Calculated properties

β-Si3N4(0001) with 6.0 NH2 and 6.0 NH per nm², Hf atom (in Cl3H5HfN3Ti; bonded to 3 N, and to 3 N of the surface) of the adsorbed product of the step Hf-N-H* + TiCl4 → Hf-N-TiCl3* + HCl (earlier: HfCl4 binds at N-H and loses Cl as HCl, then NH3 replaces the grafted group's Cl with NH2, releasing HCl (three times)), coverage 0.67 per nm² by PBEsol ΔSCF on r2SCAN+rVV10 geometries (remark: its lab check passed, but had no case like this; its calibration, in a metal, may not carry over; the product may have lower forms; less sure for a transition metal in a compound) => core-level Hf 4f7/2 binding energy (from the vacuum level of the adsorbate-free surface, calibrated to one measured line) 19.21 eV
hydroxyl-covered monoclinic HfO2(-111) with OH densities of 2.3 nm⁻² (terminal) and 2.3 nm⁻² (bridging), surface Hf atom (bonded to 6 O, and to O of the adsorbate; 1.5 Å below the adsorbate-free surface's top heavy atom) beside the adsorbed product of the step O-H* + O-MoO2Cl* → (O)2MoO2* + HCl (earlier: MoO2Cl2 binds at O-H and loses Cl as HCl), coverage 0.76 per nm² by r2SCAN ΔSCF on r2SCAN+rVV10 geometries (remark: its lab check passed, but had no case like this; its calibration, in a metal, may not carry over; the product may have lower forms; less sure for a transition metal in a compound) => core-level Hf 4f7/2 binding energy (from the vacuum level of the adsorbate-free surface, calibrated to one measured line) 21.40 eV
α-cristobalite SiO2(101) with 2.4 OSiMe3 and 2.4 OH per nm², Hf atom (in a molecule with no bond to the surface; bonded to 4 O) of intact adsorbed Hf(OMe)4, coverage 0.61 per nm² by PBEsol ΔSCF on r2SCAN+rVV10 geometries (remark: its lab check passed, but had no case like this; one of several forms of this termination; its calibration, in a metal, may not carry over; less sure for a transition metal in a compound) => core-level Hf 4f7/2 binding energy (from the vacuum level of the adsorbate-free surface, calibrated to one measured line) 20.80 eV